Task: estimate the optPBE-vdW result for the (100) surface of Co$_{2}$Ni$_{2}$Ru in C2/m (10.8 Å film).
Answer: magnetic moment per atom 0.8 μB/atom

Q: What does optB86b-vdW give for MnNi$_{6}$Pd in P$\bar{6}$m2?
A: The magnetic moment per atom is 0.9 μB/atom.

Task: estimate the DFT (PBEsol) result for Co6Ge2Si in P-62m.
Answer: magnetic moment per atom 0.6 μB/atom

Task: estimate the DFT (r2SCAN) result for KNaNbO$_{5}$Sm in P4/nmm.
Answer: magnetic moment per atom 0.6 μB/atom

Q: What does PBEsol+D3(BJ) give for the (100) surface of CeTeCl in P4/nmm (4.4 Å film)?
A: The magnetic moment per atom is 0.3 μB/atom.

Task: estimate the hybrid DFT (HSE06) result for the (110) surface of Co$_{4}$GaSc$_{5}$ in P4/mmm (6.6 Å film).
Answer: magnetic moment per atom 0.3 μB/atom

Task: estimate the DFT (PBEsol) result for RuCo2GeSi2 in P4mm.
Answer: magnetic moment per atom 0.1 μB/atom

Task: estimate the hybrid DFT (HSE06) result for CoPt2Ni in Pmm2 (remark: doubtful: the cells may be in different spin or electronic states, so their differences needn't come from the stated change).
Answer: magnetic moment per atom 1.0 μB/atom